compound & space group & system & method & remark & result \\
\hline
AgSi$_3$ & P-6m2, #187 & - & DFT (PBEsol) & doubtful & DOS within ~0.2 eV of E$_F$ 0.375 states/eV per atom; ⟨v$_F$⟩ 9.731 10⁵ m/s \\
Fe$_4$Ni$_2$Pt & R-3m, #166 & - & SCAN & - & DOS within ~0.2 eV of E$_F$ 0.817 states/eV per atom; near-E$_F$ spin polarization -67.07 %; largest local spin magnetic moment μ$_{spin}$ 3.101 μ_B \\
AgAl$_4$ & P-6m2, #187 & ε$_{biax}$ = +2% in the (11-20) plane & r²SCAN+D4 & - & DOS within ~0.2 eV of E$_F$ 0.340 states/eV per atom \\
AgIn & P3m1, #156 & under biaxial strain of +2.4% in the (0001) plane, other dimensions fixed & DFT (r2SCAN) & doubtful: the k-mesh, or the interpolation on it, may be too coarse & DOS within ~0.2 eV of E$_F$ 0.335 states/eV per atom \\
NbSe$_4$W & - & two-dimensional structure, +1.5% in-plane biaxial strain & DFT (LDA) & - & DOS within ~0.2 eV of E$_F$ 0.548 states/eV per atom \\
TlInSSe & P4/mmm & - & DFT (PBEsol) & - & DOS within ~0.2 eV of E$_F$ 0.502 states/eV per atom; ⟨v$_F$⟩ 7.227 10⁵ m/s \\
AlInPSb & Pmm2, #25 & - & DFT (PBEsol) & - & DOS within ~0.2 eV of E$_F$ 0.366 states/eV per atom; ⟨v$_F$⟩ 9.437 10⁵ m/s \\
CoGa$_5$Ti & P4/mmm, #123 & - & rev-vdW-DF2 & - & DOS within ~0.2 eV of E$_F$ 0.416 states/eV per atom \\